Calculated properties

Q: What does PBE give for Ni2GeO4 [Fd-3m] (+1.6% biaxial strain in the (001) plane) (remark: doubtful)?
A: The mean electron mass is 0.77 m_e.

Q: What does WC give for WC-type NbN [P-6m2] (on the lattice of WN)?
A: The density of states at the Fermi level is 0.097 states/eV per atom.

Q: What does HSE03 give for SnCdTe2 [C2/m, no. 12] (keeping the SnGeTe2 lattice)?
A: The computed band gap is 0.00 eV.

Task: estimate the rev-vdW-DF2 result for NbMoS2Se2 [P3m1, no. 156].
Answer: volume 19.8 Å³/atom

Q: What does GFN1-xTB (tight binding) give for Si7Ge [P-43m, no. 215] ((001) biaxial strain, ε = +1.2%)?
A: The energy relative to the unstrained cell is 2.523 meV/atom and the mean in-plane stress, positive in tension is 1.482 GPa.

Q: What does PBEsol give for Sc4IrPtGa2 [R-3m] (+0.8% biaxial strain in the (0001) plane)?
A: The volume is 17.6 Å³/atom.

Q: What does PBEsol give for RuNb3O8 [Immm, no. 71] (keeping the HfNb3O8 lattice)?
A: The density of states within about 0.4 eV of the Fermi level is 0.372 states/eV per atom.

Task: estimate the PBE result for Sc3InN4 [Pmmm].
Answer: lattice constant a 3.237 Å, lattice constant b 4.576 Å, lattice constant c 6.441 Å, density 5.322 g/cm³ and mean distance to the nearest neighbour 2.261 Å

Task: estimate the PBEsol result for perovskite SrTaNO2 [I4/mcm, no. 140].
Answer: density 8.132 g/cm³, mean distance to the nearest neighbour 2.139 Å, lattice constant a 5.596 Å, lattice constant c 8.204 Å and mean distance from the Ta site to its 6 nearest neighbours 2.030 Å
As measured, SrTaNO2 (I4/mcm) has a = 5.702, c = 8.054 Å (tetragonal perovskite).

Q: What does LDA give for HfPtS4 [P2/m, no. 10] ((100) biaxial strain, ε = -1.2%)?
A: The computed band gap is 0.55 eV.

Task: estimate the mBJ result for hafnium titanate (HfTiO4) [P-4m2, no. 115].
Answer: computed band gap 3.34 eV
Experimentally, HfTiO4 (orthorhombic, Pbcn) has an optical gap of 3.42 eV (film, annealed, indirect allowed transition, XPS Hf:Ti 0.38:0.62, optical absorption).

Task: estimate the revTPSS result for LiLu4AlSe8 [F-43m, no. 216] (remark: doubtful: it includes the strain energy of another functional's geometry).
Answer: energy of formation -1.65 eV/atom

Q: What does LDA give for InVS2Se2 [Cm] (+2.25% uniaxial strain along [001], other dimensions held)?
A: The density of states within about 0.2 eV of the Fermi level is 0.328 states/eV per atom, the spin polarisation near the Fermi level is 55.43 % and the largest spin moment on one atom is 2.023 μB.

Q: What does r²SCAN give for B2 MgLi [Pm-3m]?
A: The volume is 19.9 Å³/atom.

Q: What does PBE give for MgCu4Sn [F-43m, no. 216]?
A: The lattice constant a is 7.088 Å, the density is 7.410 g/cm³, the mean distance to the nearest neighbour is 2.643 Å, the shortest distance from Cu to its first shell of neighbours is 2.495 Å and the longest distance from Cu to its first shell of neighbours is 2.517 Å.
In the lab, it shows a = 7.044 Å (cubic, ordered Cu2Mg (C15) type, X-ray diffraction).

Q: What does SevenNet-l3i5 (machine-learned potential) give for Sc2InGaS6 [P-3m1, no. 164]?
A: The lowest optical phonon at the zone centre (negative if imaginary) is -83.22 cm⁻¹.

Q: What does MS2 give for germanium(IV) nitride (Ge3N4) [I-43d, no. 220] (remark: doubtful: it includes the strain energy of another functional's geometry)?
A: The energy of formation is -0.03 eV/atom.
In the lab, Ge3N4 (phase not stated) shows a formation enthalpy of -65.3 kJ/mol (298 K).

Task: estimate the r²SCAN result for YScAl4N6 [Cm, no. 8] ((001) biaxial strain, ε = +1.5%).
Answer: computed band gap 1.79 eV

Q: What does r²SCAN give for a 2D form of titanium(IV) sulfide (TiS2) (keeping the TiSe2 lattice)?
A: The ionization energy is 6.48 eV.

Task: estimate the MACE-MPA-0 (machine-learned potential) result for Co4Cu3Al7 [P3m1, no. 156] (uniaxial strain ∥ [11-20]: -1.6%).
Answer: volume 12.9 Å³/atom

Task: estimate the rev-vdW-DF2 result for AlPSe3 [R-3, no. 148].
Answer: energy of formation -0.34 eV/atom

Q: What does PET-OMat-S+D3(BJ) (machine-learned potential) give for a sheet of InSbSe2Te?
A: The lowest optical phonon at the zone centre (negative if imaginary) is 28.72 cm⁻¹.

Task: estimate the SevenNet-l3i5+D3(BJ) (machine-learned potential) result for ZnTlAlO4 [R3m].
Answer: shear modulus (Hill average) 44.16 GPa, Young's modulus (Hill average) 120.7 GPa, elastic constant C11 202.9 GPa, elastic constant C12 120.7 GPa, elastic constant C13 116.9 GPa and elastic constant C33 245.0 GPa

Task: estimate the rSCAN result for MoSn2S2Se4 [P-3m1, no. 164] (at a pressure of 4.5 GPa) (remark: doubtful).
Answer: density of states within about 0.2 eV of the Fermi level 0.167 states/eV per atom